Calculated properties

Calculations on a Ga atom (bonded to 4 O; 3.60 Å from the defect) at interstitial H (charge -1; as a hydroxyl; nearest metals Ga at 2.3 Å, Zn at 2.5 Å, Zn at 2.6 Å, In at 3.0 Å and Zn at 3.1 Å) in amorphous InGaZnO4 (cooled at 3 K/ps) with DFT (r2SCAN) (remark: such values missed their lab check; a learned potential made the glass; it may ionize in a larger cell; metals trap two of the electrons, and in HSE06 such forms are almost never as stable as charge +1) yield a ⁷¹Ga quadrupole coupling C_Q (eQV_zz/h) of 20.3 MHz and a quadrupole asymmetry parameter η of 0.17.
With HSE06 on r²SCAN geometries, we obtain for a Ga atom (bonded to 5 O at 1.87 to 1.98 Å) (the lower in coupling of 2 such) in amorphous Ga2O3 (defect-free, quenched sample 4) (remark: such values missed their lab check; a learned potential made the glass; the sign means little, as η is near 1) a ⁷¹Ga quadrupole coupling C_Q (eQV_zz/h) of -10.2 MHz.
With DFT (r2SCAN), we obtain for a Ga atom (bonded to 4 O; 3.47 Å from the defect) at interstitial H (charge +1; as a hydroxyl; nearest metals Ga at 2.4 Å, Zn at 2.7 Å, In at 2.7 Å, Ga at 2.8 Å and In at 3.0 Å) in amorphous In-Ga-Zn oxide (In:Ga:Zn = 1:2:1) (remark: such values missed their lab check; a learned potential made the glass) a ⁷¹Ga quadrupole coupling C_Q (eQV_zz/h) of 10.9 MHz and a quadrupole asymmetry parameter η of 0.83.